Simulation summary

Nb12Al3Sb [Pmmm]; r²SCAN; Drude plasma frequency 2.95 eV; root-mean-square Fermi velocity 2.13 ×10⁵ m/s; product of resistivity and mean free path 13.3 ×10⁻¹⁶ Ω m²; plasma frequency along the direction where it is lowest 2.78 eV; ħω_p (max) 3.13 eV; ρ × λ (best axis) 11.7 ×10⁻¹⁶ Ω m²
Ba6Ag2Ga [Fmmm]; r2SCAN+rVV10; density 4.78 g/cc